We ran PBEsol on BaPdCuGa [R3m] (+1.5% biaxial strain in the (0001) plane) (remark: without LO-TO splitting) and found that its top zone-centre optical mode is 192 cm⁻¹. We ran PBEsol on Mg4S2SeTe [R3m] (remark: doubtful) and found that its total (electronic + ionic) dielectric constant is 7.5. We ran SevenNet-l3i5 (machine-learned potential) on tetragonal Cu4BP [P4/mmm, no. 123] and found that its volume per atom is 11.9 Å³/atom. When hexagonal Ca3SeC3 [P-6m2, no. 187] is calculated with SevenNet-l3i5 (machine-learned potential) (remark: without LO-TO splitting), the top zone-centre optical mode is 1752 cm⁻¹.